First-principles data

AlN, pair made of an Y-on-Al substitution and a Ga-on-Al substitution, spin-1/2 center with charge +1 and roughly C1 symmetry | r²SCAN on HSE06 geometries | total spin population on the Al atoms 0.00 electrons | total spin population on the Ga atoms -0.01 electrons | total spin population on the N atoms 0.95 electrons | total spin population on the Y atoms 0.05 electrons
α-Al2O3, pair made of an Y-on-Al substitution and a Hf-on-Al substitution, spin-1/2 center with charge 0 and roughly C3 symmetry | DD-PBE0 on HSE06 geometries | total spin population on the Al atoms 0.02 electrons | total spin population on the Hf atoms 0.54 electrons | total spin population on the O atoms 0.29 electrons | total spin population on the Y atoms 0.15 electrons